DFT results

## the transition state of the gas-phase protolysis SiBrI3 + HI → SiI4 + HBr, singlet path
ωB97X-D3(BJ) results
incipient H–Br bond distance: 1.55 Å
forming-bond H-Br Mayer BO: 0.66